Calculated properties

When a Ga atom (bonded to 4 O; 3.67 Å from the defect) at an O vacancy (charge 0; the missing O was bonded to 3 Ga; nearest metals Ga at 1.5 Å, Ga at 1.6 Å, Ga at 2.2 Å, Ga at 3.4 Å and Ga at 3.7 Å) in a-Ga-Zn-O (cation ratio Ga:Zn = 5:1) is calculated with HSE06 on r²SCAN geometries (remark: such values missed their lab check; a learned potential made the glass), the ⁷¹Ga quadrupolar coupling constant C_Q is -18.0 MHz.
We ran LAK on r²SCAN geometries on a Ga atom (bonded to 4 O; 3.87 Å from the defect) at an O vacancy holding two H (charge 0; as two H on metals; the missing O was bonded to 2 In and 2 Zn; nearest metals In at 1.9 Å, In at 2.2 Å, Zn at 2.3 Å, Zn at 2.3 Å and Ga at 3.4 Å) in amorphous InGaZnO4 of low density (5.24 g/cm³) (remark: such values missed their lab check; a learned potential made the glass) and found that its ⁷¹Ga quadrupolar coupling constant C_Q is 18.5 MHz.
When a Ga atom (bonded to 5 O at 1.86 to 2.13 Å) (the lower in coupling of 2 such) in amorphous In-Ga-Zn-O (In:Ga:Zn = 4:1:1) (pristine structure from quench run 4) is calculated with LAK on r²SCAN geometries (remark: such values missed their lab check; a learned potential made the glass), the ⁷¹Ga quadrupolar coupling constant C_Q is 6.3 MHz.
When a Ga atom (bonded to 4 O at 1.84 to 1.88 Å) in amorphous In-Ga-Zn-O (In:Ga:Zn = 3:1:2) (pristine structure from quench run 6) is calculated with r2SCAN (remark: such values missed their lab check; a learned potential made the glass), the ⁷¹Ga quadrupolar coupling constant C_Q is 20.4 MHz and the quadrupolar asymmetry parameter η_Q is 0.07.
We ran LAK on r²SCAN geometries on a Ga atom (bonded to 4 O at 1.84 to 1.91 Å) in amorphous In-Ga-Zn-O (In:Ga:Zn = 4:2:3) (pristine structure from quench run 2) (remark: such values missed their lab check; a learned potential made the glass) and found that its ⁷¹Ga quadrupolar coupling constant C_Q is 18.3 MHz.
When a Ga atom (bonded to 4 O; 3.73 Å from the defect) at interstitial H (charge -1; as H on metal; nearest metals Ga at 1.6 Å, In at 1.8 Å, Ga at 3.3 Å, In at 3.3 Å and In at 3.5 Å) in a-In-Ga-O (cation ratio In:Ga = 1:1) is calculated with r2SCAN (remark: such values missed their lab check; a learned potential made the glass; usually not the lowest form at this charge; includes a lasting rearrangement of the glass), the ⁷¹Ga quadrupolar coupling constant C_Q is -13.5 MHz and the quadrupolar asymmetry parameter η_Q is 0.36.
When a Ga atom (bonded to 5 O; 3.74 Å from the defect) at an O vacancy holding one H (charge -1; as H on metal; the missing O was bonded to 2 Ga and 1 Zn; nearest metals Ga at 1.7 Å, Ga at 1.9 Å, Zn at 2.4 Å, Ga at 2.6 Å and Ga at 3.7 Å) in amorphous In-Ga-Zn-O (In:Ga:Zn = 2:1:1) is calculated with LAK on r²SCAN geometries (remark: such values missed their lab check; a learned potential made the glass; the structure isn't a minimum in HSE06; metals trap two of the electrons, and in HSE06 such forms are almost never as stable as charge +1), the ⁷¹Ga quadrupolar coupling constant C_Q is 6.3 MHz.
We ran HSE06 on r²SCAN geometries on a Ga atom (bonded to 4 O at 1.83 to 1.90 Å) in amorphous In-Ga-Zn-O (In:Ga:Zn = 1:1:2) (pristine structure from quench run 1) (remark: such values missed their lab check; a learned potential made the glass; the sign means little, as η is near 1) and found that its ⁷¹Ga quadrupolar coupling constant C_Q is 16.3 MHz.
We ran r2SCAN on a Ga atom (bonded to 4 O at 1.80 to 1.90 Å) in a-Ga-Zn-O (cation ratio Ga:Zn = 1:1) (pristine structure from quench run 1) (remark: such values missed their lab check; a learned potential made the glass) and found that its ⁷¹Ga quadrupolar coupling constant C_Q is 14.3 MHz and its quadrupolar asymmetry parameter η_Q is 0.59.
We ran LAK on r²SCAN geometries on a Ga atom (bonded to 4 O; 3.40 Å from the defect) at interstitial H (charge -1; as H on metal; nearest metals Ga at 1.5 Å, Ga at 2.8 Å, Ga at 3.1 Å, Ga at 3.3 Å and In at 3.4 Å) in amorphous In-Ga oxide (In:Ga = 1:5) (remark: such values missed their lab check; a learned potential made the glass; usually not the lowest form at this charge) and found that its ⁷¹Ga quadrupolar coupling constant C_Q is -19.6 MHz.
We ran LAK on r²SCAN geometries on a Ga atom (bonded to 5 O; 3.83 Å from the defect) at an O vacancy holding two H (charge +2; as one H on metal and a hydroxyl; the missing O was bonded to 4 In; nearest metals In at 2.1 Å, In at 2.2 Å, In at 2.3 Å, In at 2.6 Å and In at 3.6 Å) in a-In-Ga-O (cation ratio In:Ga = 2:1) (remark: such values missed their lab check; a learned potential made the glass; the sign means little, as η is near 1) and found that its ⁷¹Ga quadrupolar coupling constant C_Q is 6.4 MHz.
When a Ga atom (neighbours O at 1.87, 1.88 and 1.97 Å; H at 1.57 Å; nearest metal Ga at 3.07 Å; 1.57 Å from the defect) at interstitial H (charge -1; as H on metal; nearest metals Ga at 1.6 Å, Ga at 2.2 Å, Ga at 2.5 Å, Ga at 2.6 Å and Ga at 3.2 Å) in amorphous Ga2O3 is calculated with r2SCAN (remark: such values missed their lab check; a learned potential made the glass; usually not the lowest form at this charge; includes a lasting rearrangement of the glass), the ⁷¹Ga quadrupolar coupling constant C_Q is 24.6 MHz and the quadrupolar asymmetry parameter η_Q is 0.07.
We ran r2SCAN on a Ga atom (with a share of the trapped electrons; neighbours O at 1.87, 2.00, 2.04 and 2.08 Å; nearest metal In at 2.64 Å; 1.99 Å from the defect) at an O vacancy (charge 0; the missing O was bonded to 1 In and 2 Ga; nearest metals Ga at 2.0 Å, In at 2.0 Å, Ga at 2.7 Å, Ga at 3.2 Å and In at 3.5 Å) in a-In-Ga-O (cation ratio In:Ga = 3:1) (remark: such values missed their lab check; a learned potential made the glass) and found that its ⁷¹Ga quadrupolar coupling constant C_Q is -10.4 MHz and its quadrupolar asymmetry parameter η_Q is 0.18.
We ran LAK on r²SCAN geometries on a Ga atom (bonded to 4 O; 3.91 Å from the defect) at interstitial H (charge -1; as H on metal; nearest metals In at 1.9 Å, In at 2.0 Å, Ga at 2.8 Å, Ga at 3.0 Å and In at 3.3 Å) in amorphous In-Ga-Zn-O (In:Ga:Zn = 2:2:1) (remark: such values missed their lab check; a learned potential made the glass; usually not the lowest form at this charge) and found that its ⁷¹Ga quadrupolar coupling constant C_Q is 30.4 MHz.
When a Ga atom (bonded to 4 O; 3.99 Å from the defect) at interstitial H (charge +1; as a hydroxyl; nearest metals Zn at 2.5 Å, Zn at 2.5 Å, Zn at 2.5 Å, In at 2.6 Å and Zn at 3.1 Å) in amorphous In-Ga-Zn-O (In:Ga:Zn = 1:3:6) is calculated with r2SCAN (remark: such values missed their lab check; a learned potential made the glass; the sign means little, as η is near 1), the ⁷¹Ga quadrupolar coupling constant C_Q is -18.1 MHz and the quadrupolar asymmetry parameter η_Q is 0.93.
We ran r2SCAN on a Ga atom (bonded to 4 O at 1.81 to 1.91 Å) in amorphous In-Ga-Zn-O (In:Ga:Zn = 2:3:1) (pristine structure from quench run 1) (remark: such values missed their lab check; a learned potential made the glass; the sign means little, as η is near 1) and found that its ⁷¹Ga quadrupolar coupling constant C_Q is 9.8 MHz and its quadrupolar asymmetry parameter η_Q is 0.99.